DFT results

When AlInV2O8 (C2/m, no. 12) is calculated with GAM, the isotropic aggregate VP is 6.301 km s⁻¹, the polycrystalline shear wave velocity is 3.585 km s⁻¹ and the elastic Debye temperature θD is 508.9 K.
We ran r2SCAN on Fe3Al (Immm) (remark: doubtful: it relaxed to a cell whose proportions differ from the given one's by over 8%) and found that its isotropic aggregate VP is 5.770 km s⁻¹, its polycrystalline shear wave velocity is 2.623 km s⁻¹ and its elastic Debye temperature θD is 383.2 K.
When ZnScAlSnN4 (Pm, no. 6) is calculated with PBEsol, the isotropic aggregate VP is 6.865 km s⁻¹, the polycrystalline shear wave velocity is 3.490 km s⁻¹ and the elastic Debye temperature θD is 497.5 K.
We ran r2SCAN on MnFeCoPd (P4mm, no. 99) (remark: doubtful: it relaxed to a cell whose proportions differ from the given one's by over 8%) and found that its isotropic aggregate VP is 5.341 km s⁻¹, its polycrystalline shear wave velocity is 2.903 km s⁻¹ and its elastic Debye temperature θD is 408.4 K.
When AlSb (F-43m) is calculated with HSE06, the isotropic aggregate VP is 4.875 km s⁻¹, the polycrystalline shear wave velocity is 2.790 km s⁻¹ and the elastic Debye temperature θD is 299.2 K. In the lab, it shows a longitudinal speed of sound of 4.85 km/s (298 K), a transverse speed of sound of 2.84 km/s and a Debye temperature of 292 K (referred to 0 K).
We ran PBEsol on Co2Ni2GeSi3 (Fmm2, no. 42) and found that its isotropic aggregate VP is 6.604 km s⁻¹, its polycrystalline shear wave velocity is 3.490 km s⁻¹ and its elastic Debye temperature θD is 515.2 K.
We ran vdW-DF3-opt2 on LT-TiPtGe and found that its isotropic aggregate VP is 4.901 km s⁻¹, its polycrystalline shear wave velocity is 2.450 km s⁻¹ and its elastic Debye temperature θD is 315.1 K.
When rock-salt sodium hydride is calculated with r2SCAN+D3(BJ), the isotropic aggregate VP is 6.205 km s⁻¹, the polycrystalline shear wave velocity is 3.965 km s⁻¹ and the elastic Debye temperature θD is 546.9 K.
We ran PBEsol on La2Al2PbGe3 (P3m1, no. 156) and found that its isotropic aggregate VP is 3.746 km s⁻¹, its polycrystalline shear wave velocity is 1.761 km s⁻¹ and its elastic Debye temperature θD is 203.7 K.
We ran HSE06 on normal spinel magnesium orthostannate (Fd-3m, no. 227) and found that its isotropic aggregate VP is 7.297 km s⁻¹, its polycrystalline shear wave velocity is 3.926 km s⁻¹ and its elastic Debye temperature θD is 582.9 K. Experimentally, it has a longitudinal speed of sound of 6.83 km/s (spinel, polycrystal) and a transverse speed of sound of 3.91 km/s (spinel, polycrystal).
When FeRhNi2 (I4/mmm, no. 139) is calculated with PBEsol, the isotropic aggregate VP is 6.069 km s⁻¹, the polycrystalline shear wave velocity is 3.221 km s⁻¹ and the elastic Debye temperature θD is 473.7 K.
We ran MACE-MPA-0 (machine-learned potential) on ScNi4Au (F-43m, no. 216) and found that its isotropic aggregate VP is 5.096 km s⁻¹, its polycrystalline shear wave velocity is 2.727 km s⁻¹ and its elastic Debye temperature θD is 382.5 K.
We ran PBEsol on FrNaLiP (Pmn21) and found that its isotropic aggregate VP is 2.652 km s⁻¹, its polycrystalline shear wave velocity is 1.402 km s⁻¹ and its elastic Debye temperature θD is 152.9 K.
We ran WC on InAl2AsSb2 (Imm2, no. 44) and found that its isotropic aggregate VP is 4.471 km s⁻¹, its polycrystalline shear wave velocity is 2.483 km s⁻¹ and its elastic Debye temperature θD is 267.6 K.
We ran r2SCAN on rock-salt baria (Fm-3m, no. 225) and found that its isotropic aggregate VP is 4.584 km s⁻¹, its polycrystalline shear wave velocity is 2.497 km s⁻¹ and its elastic Debye temperature θD is 299.1 K. As measured, it has a longitudinal speed of sound of 4.523 km/s (rock salt, 298 K, adiabatic, Hill average of single-crystal constants, ultrasonic pulse), a transverse speed of sound of 2.436 km/s (rock salt, single crystal, 298 K, Hill average from single-crystal constants, ultrasonic pulse) and a Debye temperature of 291 K (NaCl structure, from elastic constants, from measured elastic constants).
When TiNbMo2 (Fm-3m, no. 225) is calculated with PET-MAD-S 1.6 (machine-learned potential), the isotropic aggregate VP is 4.899 km s⁻¹, the polycrystalline shear wave velocity is 2.165 km s⁻¹ and the elastic Debye temperature θD is 285.7 K.
When Nb3V (Fm-3m, no. 225) is calculated with PET-MAD-S 1.6 (machine-learned potential), the isotropic aggregate VP is 4.362 km s⁻¹, the polycrystalline shear wave velocity is 1.546 km s⁻¹ and the elastic Debye temperature θD is 203.0 K. As measured, Nb0.75V0.25 (alloy, Im-3m) has a Debye temperature of 278 K (calorimetric).
We ran MACE-MPA-0+D3(BJ) (machine-learned potential) on Sr8N4O (F-43m, no. 216) and found that its isotropic aggregate VP is 4.248 km s⁻¹, its polycrystalline shear wave velocity is 2.259 km s⁻¹ and its elastic Debye temperature θD is 260.3 K.
We ran PBEsol on FeCo2Ni (P4mm, no. 99) and found that its isotropic aggregate VP is 6.304 km s⁻¹, its polycrystalline shear wave velocity is 3.410 km s⁻¹ and its elastic Debye temperature θD is 516.0 K.
We ran PBEsol on zinc-blende aluminum monophosphide and found that its isotropic aggregate VP is 7.934 km s⁻¹, its polycrystalline shear wave velocity is 4.413 km s⁻¹ and its elastic Debye temperature θD is 534.9 K. Experiment gives AlP (F-43m) a Debye temperature of 687 K (300 K).
When BaSrTl4S4 (P2/m, no. 10) is calculated with rVV10, the isotropic aggregate VP is 2.862 km s⁻¹, the polycrystalline shear wave velocity is 1.607 km s⁻¹ and the elastic Debye temperature θD is 169.6 K.
We ran PBEsol on VFePt2 (Pmmn, no. 59) (remark: doubtful) and found that its isotropic aggregate VP is 5.109 km s⁻¹, its polycrystalline shear wave velocity is 2.797 km s⁻¹ and its elastic Debye temperature θD is 390.5 K.
We ran PBEsol on ZrTi3Ta2Ge4 (Amm2, no. 38) and found that its isotropic aggregate VP is 5.696 km s⁻¹, its polycrystalline shear wave velocity is 3.295 km s⁻¹ and its elastic Debye temperature θD is 429.6 K.
We ran PET-OMat-S+D3(BJ) (machine-learned potential) on In3Ga5Al2As2Sb8 (Pm) and found that its isotropic aggregate VP is 3.928 km s⁻¹, its polycrystalline shear wave velocity is 2.144 km s⁻¹ and its elastic Debye temperature θD is 230.4 K.